Q: What does hybrid DFT (HSE06) give for a H_i-Sr_La pair in hexagonal lanthanum oxide (charge -1, spin 1/2, about Cs symmetry) (remark: this charge is never the stable one)?
A: The net spin on all the H atoms is 0.66 electrons, the net spin on all the La atoms is 0.00 electrons, the net spin on all the O atoms is 0.34 electrons and the net spin on all the Sr atoms is 0.00 electrons.

Q: What does DD-PBE0 on HSE06 geometries give for a H_i-W_Hf pair in ordered Hf0.5Zr0.5O2 in Pc (polar orthorhombic phase, Hf and Zr in alternate (001) planes, charge +1, spin 1, about C1 symmetry)?
A: The net spin on all the H atoms is 0.02 electrons, the net spin on all the Hf atoms is 0.02 electrons, the net spin on all the O atoms is 0.41 electrons, the net spin on all the W atoms is 1.50 electrons and the net spin on all the Zr atoms is 0.04 electrons.

Task: estimate the hybrid DFT (HSE06) result for Y on Hf's site next to interstitial H in HfO2 in Pca21 (charge -1, spin 1/2, about C1 symmetry) (remark: this charge is never the stable one; the electron may be partly the host's own).
Answer: net spin on all the H atoms 0.47 electrons, net spin on all the Hf atoms 0.09 electrons, net spin on all the O atoms 0.45 electrons and net spin on all the Y atoms 0.00 electrons